* MgO [Fm-3m], C on O's site, charge +3, spin 1/2, about Cs symmetry, nucleus: Mg with 5 O at 1.96 to 2.15 Å and 1 C at 2.19 Å, 2.19 Å from the atom with the most spin, mean of 2 alike: r2SCAN on HSE06 geometries (remark: this charge is never the stable one; the sign means little, as η is near 1) ²⁵Mg nuclear quadrupole coupling constant 2.30 MHz